Calculated properties

We ran r2SCAN+rVV10 on CaZrSb$_{2}$ (calcium zirconium antimonide) (R3m, rhombohedral) and found that its quadrupole coupling size (Zr) is 14.0 MHz and its highest NQR line (Zr) is 4.20 MHz.

We ran r2SCAN meta-GGA on CaCuHg2F8 (P-1) and found that its nearest neighbours (Cu–F) is 1.88 Å, its nearest neighbours (Hg–F) is 2.26 Å and its nearest neighbours (Ca–F) is 2.27 Å.

When intermetallic ScTa$_{3}$Ru$_{4}$ (Pmmm, orthorhombic) is calculated with r2SCAN meta-GGA, the states at the Fermi level per eV per atom of its element (Sc 3d) is 0.21, the states at the Fermi level per eV per atom of its element (Ta 5d) is 0.82 and the states at the Fermi level per eV per atom of its element (Ru 4d) is 0.78.

We ran r2SCAN meta-GGA on BaAuIn$_{2}$Ge (barium gold indium germanide) (I4mm, tetragonal) and found that its calculated band gap with spin-orbit coupling is 0.00 eV.

When intermetallic Na$_{2}$PdAuIn$_{4}$ (Amm2, orthorhombic) is calculated with r2SCAN meta-GGA, the resistivity times mean free path along worst axis is 22.6 ×10⁻¹⁶ Ω m².

When LaNi2In (Pmma) is calculated with r2SCAN meta-GGA, the states at the Fermi level per eV per atom of its element (La 5d) is 0.59, the states at the Fermi level per eV per atom of its element (La 4f) is 0.061, the states at the Fermi level per eV per atom of its element (Ni 3d) is 0.38, the states at the Fermi level per eV per atom of its element (In 5s) is 0.037 and the states at the Fermi level per eV per atom of its element (In 5p) is 0.33.

We ran r2SCAN meta-GGA on Ti3Ta2Nb3 (Immm) and found that its states at Fermi level with spin-orbit coupling is 1.40 per eV per atom and its cohesive energy with spin-orbit coupling is 5.93 eV/atom.

We ran r2SCAN meta-GGA on intermetallic Gd$_{4}$PtCd (F$\bar{4}$3m, cubic) and found that its field gradient Vzz (Cd) is 3.20 ×10²¹ V/m² and its field gradient's asymmetry (Cd) is 0.00.

When CaBi$_{2}$ZrO$_{6}$ (calcium bismuth zirconium oxide) (R3, rhombohedral) is calculated with r2SCAN shifted to the HSE06 gap + SOC, the refractive index at 589 nm (across c) is 2.39 and the refractive index at 589 nm (along c) is 2.31.

When C$_{9}$H$_{14}$GdN$_{3}$O$_{10}$ (P$\bar{1}$, triclinic) is calculated with r2SCAN+rVV10, the mean Bader charge (N) is -1.32 e, the mean Bader charge (H) is 0.32 e, the mean Bader charge (Gd) is 2.28 e, the mean Bader charge (C) is 1.10 e and the mean Bader charge (O) is -1.27 e.

When BiScV2O8 (P-3m1) is calculated with r2SCAN shifted to the HSE06 gap + SOC, the refractive index at long wavelengths is 2.13, the electronic permittivity is 4.52, the refractive index at 589 nm is 2.21, the birefringence at long wavelengths is 0.109, the birefringence at 589 nm is 0.097 and the Abbe number is 18.

When KAuI$_{6}$ (potassium gold iodide) (P$\bar{1}$, triclinic) is calculated with r2SCAN+rVV10, the electrons per atom (filled shells, K 3p) is 6.0, the band centre from the valence band top (filled shells, K 3p) is -13.20 eV, the electrons per atom (filled shells, Au 5d) is 9.4, the band centre from the valence band top (filled shells, Au 5d) is -4.22 eV, the electrons per atom (filled shells, I 5p) is 5.2 and the band centre from the valence band top (filled shells, I 5p) is -1.77 eV.

When AgGdBaTe$_{2}$Se (Cmcm, orthorhombic) is calculated with r2SCAN+rVV10, the field gradient Vzz (Ag) is -0.99 ×10²¹ V/m², the field gradient's asymmetry (Ag) is 0.11, the field gradient Vzz (Ba) is 0.98 ×10²¹ V/m², the field gradient's asymmetry (Ba) is 0.03, the quadrupole coupling size (Ba) is 5.60 MHz and the highest NQR line (Ba) is 2.80 MHz.

When C$_{8}$H$_{5}$LiO$_{4}$ (P2$_{1}$/c, monoclinic) is calculated with r2SCAN+rVV10, the gap slope with pressure is -127 meV/GPa, the calculated gap slope with log volume is 2.19 eV, the calculated least direct gap slope with log volume is 3.14 eV and the hydrostatic bulk modulus is 17.3 GPa.

When Cu$_{2}$As$_{2}$Se$_{5}$ (C2/m, monoclinic) is calculated with r2SCAN+rVV10, the mean Bader basin volume (Cu) is 13.2 Å³, the mean Bader basin volume (As) is 22.7 Å³ and the mean Bader basin volume (Se) is 27.1 Å³.

When AcAgSe$_{2}$O$_{6}$ (R$\bar{3}$, rhombohedral) is calculated with r2SCAN meta-GGA, the electron density of states mass is 8.3 m_e, the effective density of conduction states at 300 K is 6e+20 per cm³, the distance to the next conduction band is 0.63 eV, the hole mass is 8.5 m_e, the hole density of states mass is 22 m_e and the effective density of valence states at 300 K is 2.5e+21 per cm³.